Q: What does HSE06-D3(BJ)//r2SCAN+rVV10 give for the reaction O-H* + O-ZnMe* → (O)2Zn* + CH4 (later ligand exchange; following O-H* + ZnMe2 → O-ZnMe* + CH4; the grafted Zn is bonded to one O and one OH of the surface) on hydroxylated wurtzite ZnO (0001) bearing 5.6 bridging OH/nm² (slab area 1.08 nm² per cell) (remark: the polar slab has an unscreened field)?
A: The calculated band gap of the thin slab before the reaction step (surface states included) is 2.79 eV, the highest occupied orbital energy E_HOMO of the unreacted slab (vacuum level at zero) is -5.94 eV, the vacuum-referenced LUMO level of the slab prior to the reaction is -3.14 eV and the calculated thin-slab band gap including surface states at the transition state is 2.58 eV.

Task: estimate the HSE06 ΔSCF on r2SCAN geometries result for a complex of zirconium replacing indium and interstitial fluorine (Zr_In–F_i) in bixbyite In2O3 (charge 0, on the In site with 6 O at 2.13 to 2.23 Å, atom: F with 1 Zr at 2.12 Å, 3 In at 2.21 to 2.73 Å and 6 O at 2.36 to 2.68 Å, part of the defect) (remark: such values missed their lab check, which had only other elements).
Answer: F 1s BE shift referenced to the fluorine-on-oxygen defect with charge +1 -1.28 eV

Task: estimate the RPBE//rev-vdW-DF2 result for the reaction Pt(Cp)* → Pt(cyclo[CCHCHCHCH])* + H* on Pt(111) (remark: this method puts whole depositions too far uphill; an adsorbate's ring lies on the surface, and has nearly left its metal).
Answer: ΔE of reaction with adsorbates at infinite separation 1.04 eV

Task: estimate the optB88-vdW//rev-vdW-DF2 result for HBr* → Br* + H* bond scission on Al-terminated Al3Ti (110) pre-covered with 8.6 Br nm⁻² (cell cross-section 1.4 nm^2) (remark: the same calculation in rev-vdW-DF2 missed its lab check on clean surfaces' barriers; the surface itself rearranges; the layer rearranges into a lower form than its reference; the layer has a lower arrangement that the search missed; counts from the reactant's rearranged layer; may include a further rebuilding of the surface).
Answer: transition-state energy relative to the adsorbed reactant 1.00 eV